First-principles data

Task: estimate the r²SCAN+rVV10//rev-vdW-DF2 result for Zn(C2H5)2 adsorbed on Ir(111) precovered with 2.5 Me-amd per nm² (1.61 nm² cell, Me-amd: N,N'-dimethylacetamidinate) (remark: the same calculation in rev-vdW-DF2 missed its lab check on clean surfaces; an adsorbed state may be short-lived; it may split as it lands; the clean surface's cell may differ in width).
Answer: adsorption energy difference from the bare surface (positive if weaker) 0.97 eV

Q: What does RPBE//rev-vdW-DF2 give for Ru(dmbd)(CO)3 adsorbed on Ru(10-15) precovered with 1.2 dmbd per nm² (1.69 nm² cell, dmbd: 2,3-dimethylbutadiene) (remark: the same calculation in rev-vdW-DF2 missed its lab check on clean surfaces; an adsorbed state may be short-lived; it may split as it lands)?
A: The adsorption energy difference from the bare surface (positive if weaker) is 0.99 eV.